Simulation summary

At the HSE06 hybrid DFT level, a vacant Si site near the interface between a pseudomorphic Si0.5Ge0.5 layer and its Si(001) substrate (depth 0.7 Å in Si (interface 1), 1 Ge + 3 Si coordination) (remark: one site in one model; shallow levels aren't counted; the defect moves or rebonds away from this site) shows a thermodynamically stable charge state for E_F at the Si0.5Ge0.5 valence band maximum of -1 e and a lowest-energy charge state with the Fermi level at the Si0.5Ge0.5 CBM of -2 e.

According to r2SCAN meta-GGA, interstitial H near the interface of SiO2 on Si0.5Ge0.5(001) strained to Si (2.1 Å into the Si0.5Ge0.5 from interface 1, bonded to 2 Si at charge +1, bonded to 1 Si at charge -1) (remark: one site in one model; shallow levels aren't counted; its depth differs with its charge) has a thermodynamically stable charge state for E_F at the Si0.5Ge0.5 valence band maximum of 1 e and a lowest-energy charge state with the Fermi level at the Si0.5Ge0.5 CBM of -1 e.

At the r2SCAN meta-GGA level, a Si dangling bond (backed by two Si and one Ge) near the interface of HfO2/SiO2 on Si0.5Ge0.5(001) strained to Si (0.6 Å into the Si0.5Ge0.5 from interface 4, the lower (001) face of Si0.5Ge0.5 against SiO2) (remark: one site in one model; shallow levels aren't counted) shows a thermodynamically stable charge state for E_F at the Si0.5Ge0.5 valence band maximum of 0.00 e and a lowest-energy charge state with the Fermi level at the Si0.5Ge0.5 CBM of -1 e.